First-principles data

hexagonal Ti1 V2 (space group P6/mmm)
functional: DFT (r2SCAN)
remark: the magnetic order is undecided
energetic preference for ferromagnetism over the lowest-lying alternative ordering: 3 meV per magnetic atom

tetragonal Fe1 Mg3 O4 (space group I4/mcm)
functional: r2SCAN+U
energetic preference for ferromagnetism over the lowest-lying alternative ordering: -75 meV per magnetic atom

Cr2(PO4)(P2O7) (space group C2/c)
functional: r2SCANh
energetic preference for ferromagnetism over the lowest-lying alternative ordering: 2 meV per magnetic atom